Calculated properties

Q: What does DD-r²SCANH with spin-orbit coupling give for As$_2$S$_3$ [P2$_1$, #4]?
A: The DD-r2SCANH minimum direct gap minus fundamental gap is 0.00 eV.

Task: estimate the DD-r²SCANH with spin-orbit coupling result for N$_3$NbS$_3$Ta$_2$ [P$\bar{1}$, #2].
Answer: DD-r2SCANH minimum direct gap minus fundamental gap 0.00 eV

Task: estimate the DD-r²SCANH with spin-orbit coupling result for Nowotny–Juza LiPZn.
Answer: DD-r2SCANH minimum direct gap minus fundamental gap 0.69 eV

Q: What does DD-r²SCANH with spin-orbit coupling give for PPaS [P2$_1$/c, #14]?
A: The DD-r2SCANH minimum direct gap minus fundamental gap is 0.03 eV.

Q: What does DD-r²SCANH with spin-orbit coupling give for AlRhO3 [P63/mmc]?
A: The DD-r2SCANH minimum direct gap minus fundamental gap is 0.01 eV.

Q: What does DD-r²SCANH with spin-orbit coupling give for Ba$_2$H$_6$Ru [Fm$\bar{3}$m, #225]?
A: The DD-r2SCANH minimum direct gap minus fundamental gap is 0.23 eV.

Task: estimate the DD-r²SCANH with spin-orbit coupling result for HLuO [F$\bar{4}$3m, #216].
Answer: DD-r2SCANH minimum direct gap minus fundamental gap 0.55 eV

Q: What does DD-r²SCANH with spin-orbit coupling give for NaNb$_3$O$_8$ [Cm, #8]?
A: The DD-r2SCANH minimum direct gap minus fundamental gap is 1.02 eV.

Task: estimate the DD-r²SCANH with spin-orbit coupling result for clinopyroxene GeMgO$_3$ [C2/c, #15].
Answer: DD-r2SCANH minimum direct gap minus fundamental gap 0.13 eV

Task: estimate the DD-r²SCANH with spin-orbit coupling result for Na$_2$NiSe$_2$ [Cmc2$_1$, #36].
Answer: DD-r2SCANH minimum direct gap minus fundamental gap 0.49 eV

Task: estimate the DD-r²SCANH with spin-orbit coupling result for H$_2$HgO$_4$P [P$\bar{1}$, #2].
Answer: DD-r2SCANH minimum direct gap minus fundamental gap 0.00 eV

Task: estimate the DD-r²SCANH with spin-orbit coupling result for ClPZn$_2$ [Pna2$_1$, #33].
Answer: DD-r2SCANH minimum direct gap minus fundamental gap 0.04 eV